Calculated properties

compound & space group & system & theory & result \\
\hline
Ba₂PbTiO₆ & Fm3̄m, cubic & start: r²SCAN, carriers: electrons & G₀W₀@r²SCAN, with spin-orbit coupling where it matters, at 300 K & m*_DOS (electrons, G0W0) 0.80 mₑ \\
Y₄C₃Br₄ & P2/m, monoclinic & - & r²SCAN+D4 & crystal density 4.67 g/cm3; E_hull (compound itself excluded from the hull) 52 meV atom⁻¹; N(E_F) 0.36 per eV per atom \\